With r²SCAN, we obtain for GaBiO$_{3}$(11$\bar{2}$0) (R$\bar{3}$) (7.8 Å film) a surface energy σ of 0.68 J/m².
Calculations on In$_{Pd}$ in Ni$_{3}$PdCa$_{2}$As$_{4}$ (P$\bar{4}$m2) (1 in 4) with r²SCAN yield a substitution energy of 1.10 eV.
Calculations on RhScAs(10$\bar{1}$0) (P$\bar{6}$2m) (22.7 Å film) with HSE06 (remark: doubtful: it includes the strain energy of another functional's geometry) yield a surface energy σ of 1.67 J/m².
Calculations on neutral V$_{Sn}$ in ordered Sn$_{0.25}$Ge$_{0.75}$ (I$\bar{4}$2d) (32-atom cell) with LDA yield a D(E) averaged from about 0.4 eV below to about 0.4 eV above E$_{F}$ of 0.210 states/eV per atom.
Calculations on Cd$_{3}$Mg$_{2}$S$_{3}$Te$_{2}$ (R3m) with r²SCAN yield a calculated bandgap of 0.64 eV.
With GGA-PBEsol, we obtain for neutral V$_{Se}$ (site 1 of 2) in Zn$_{5}$Hg$_{3}$S$_{6}$Se$_{2}$ (P3m1) (48-atom cell, from the pure elements) an energy of formation of 0.54 eV.
With rVV10, we obtain for Se substituting for Te in Hf3S5Te (P3m1) (1 in 4) a substitution energy of -0.86 eV.
Calculations on ZrCu$_{2}$Na$_{2}$S$_{4}$(010) (C2/m) (7.4 Å film) with HSE06 yield a surface energy σ of 0.61 J/m².